Computed values

tetragonal AlInCuLiSe4 (space group I-4, tetragonal) by vdW-DF3-opt2 => electron effective mass 0.14 electron masses
rhombohedral CsSbTe2 (space group R3m, rhombohedral) by GGA-PBEsol => electron effective mass 0.14 electron masses
orthorhombic Rb2Na2TiTe4 (rubidium sodium titanium telluride) (space group C222, orthorhombic) by DFT-LDA (remark: doubtful) => electron effective mass 1.52 electron masses
orthorhombic In2GeCl2Br2 (space group Immm, orthorhombic) by DFT-LDA => electron effective mass 0.41 electron masses
trigonal Al2In4PAs5 (space group P3m1, trigonal) by r2SCAN+rVV10 => electron effective mass 0.07 electron masses
monoclinic ZnSbS3 (space group C2/m, monoclinic) by optB86b-vdW (remark: doubtful: the gap is so narrow that the bands may be inverted) => electron effective mass 0.56 electron masses
orthorhombic MgCdZnO3 (magnesium cadmium zinc oxide) (space group Imm2, orthorhombic) by rev-vdW-DF2 => electron effective mass 0.19 electron masses
tetragonal CaS3 (calcium sulfide) (space group P-421m, tetragonal) by HSE => electron effective mass 0.50 electron masses
trigonal NaRhTe2 (sodium rhodium telluride) (space group P-3m1, trigonal) by SCAN+rVV10 => electron effective mass 0.21 electron masses
monoclinic AlGa2AsSe3 (space group Cm, monoclinic) by MS2 => electron effective mass 0.13 electron masses
Cu2ZnZrSe4 (space group I-42m) by GGA-PBEsol => electron effective mass 0.60 electron masses
orthorhombic Cu2MnZrSe4 (copper manganese zirconium selenide) (space group Fmm2, orthorhombic) by HSE => electron effective mass 0.59 electron masses
Ga4BP5 (space group I-4m2) by r²SCAN => electron effective mass 0.36 electron masses
rhombohedral LaCaPTe (space group R3m, rhombohedral) by r²SCAN => electron effective mass 0.40 electron masses
trigonal RaP2O6 (space group P-31m, trigonal) by GGA-PBEsol => electron effective mass 0.48 electron masses
trigonal Sc2InAl3N6 (scandium indium aluminum nitride) (space group P-3m1, trigonal) by r²SCAN => electron effective mass 0.51 electron masses
tetragonal ordered In0.2Al0.8P (space group I-4, tetragonal) by LAK (remark: doubtful) => electron effective mass 0.36 electron masses
rhombohedral In2Al5Sb7 (indium aluminum antimonide) (space group R3m, rhombohedral) by GGA-PBEsol => electron effective mass 0.06 electron masses
tetragonal Ca4AsS2Cl (space group I4/mmm, tetragonal) by WC (remark: doubtful) => electron effective mass 0.40 electron masses
rhombohedral Cd4MgSSe4 (space group R3m, rhombohedral) by GGA-PBEsol => electron effective mass 0.09 electron masses
B2Cl3I3 (space group P-6) by r2SCAN+D3(BJ) => electron effective mass 1.94 electron masses
tetragonal Al3P2As (space group I-4m2, tetragonal) by HLE16 (remark: doubtful) => electron effective mass 0.44 electron masses
trigonal Nb2SrCaBa2O9 (space group P-3m1, trigonal) by GGA-PBEsol => electron effective mass 0.90 electron masses
rhombohedral CAl4Cl6O (space group R3m, rhombohedral) by rVV10 => electron effective mass 1.58 electron masses